First-principles data

formula, symmetry, functional, result
Zn3Cd3S5Se, No. 1, r2SCAN meta-GGA, formation energy -0.9 eV per atom
TiWS3Se, No. 160, r²SCAN+D3(BJ), calculated band gap 0.0 eV